Simulation summary

Within transition-state theory on HSE06-D3(BJ)//r²SCAN+rVV10, the reaction O-Ge(OMe)3* + H2O → O-Ge(OH)(OMe)2* + MeOH (co-reactant's ligand exchange; following O-H* + Ge(OMe)4 → O-Ge(OMe)3* + MeOH; the grafted Ge is bonded to one O of the surface) on OH-terminated α-cristobalite SiO<sub>2</sub>(101) with 4.9 OH nm⁻² as single silanols (1.63 nm² cell) (remark: r2SCAN+rVV10 missed its lab check on barriers; a higher saddle may lie on the way) is found to have a log_10 r for barrier crossing from the gas phase (r in s⁻¹ per unoccupied site, p = 1 Torr, T = 100 °C) of -0.8, a log_10 r for barrier crossing from the gas phase (r in s⁻¹ per unoccupied site, p = 1 Torr, T = 200 °C) of -0.2, a log_10 r for barrier crossing from the gas phase (r in s⁻¹ per unoccupied site, p = 1 Torr, T = 300 °C) of 0.2, a log_10 r for barrier crossing from the gas phase (r in s⁻¹ per unoccupied site, p = 1 Torr, T = 400 °C) of 0.5, a log10(k/s⁻¹) from the adsorbed state at 100 °C of 1.0 and a log10(k/s⁻¹) from the adsorbed state at 200 °C of 3.5.